First-principles data

## gallium zinc oxide (amorphous, 1 Ga per 5 Zn), O atom (neighbours Ga at 1.86 Å (which has 3 O), Ga at 1.90 Å (4 O), Zn at 2.07 Å (5 O), Zn at 2.46 Å (5 O); 2.83 Å from the defect) at an O vacancy holding one H (charge 0; as H on metal; the missing O was bonded to 1 Ga and 2 Zn; nearest metals Zn at 1.6 Å, Ga at 1.9 Å, Zn at 1.9 Å, Zn at 3.1 Å and Zn at 3.5 Å)
HSE06 on r²SCAN geometries results
remark: not checked against measurements; a learned potential made the glass; it may ionize in a larger cell; this form is never the stable one in HSE06
A_iso(¹⁷O): -66.1 MHz
smallest-magnitude ¹⁷O A-tensor principal component: -53.3 MHz
intermediate-magnitude ¹⁷O A-tensor principal component: -53.5 MHz
oxygen-17 principal hyperfine parameter A of largest magnitude: -91.4 MHz

## adsorbed Al(C2H5)3 on Al-terminated Al3Ta(110) carrying 17.9 pre-adsorbed Ta per nm², surface cell area 1.4 nm²
rev-vdW-DF2 results
remark: an adsorbed state may be short-lived; it may split as it lands
net Bader charge of the adsorbate: -0.68 e
adsorption-induced work function change: -0.88 eV
ω_max of the adsorbate (harmonic): 2964 cm⁻¹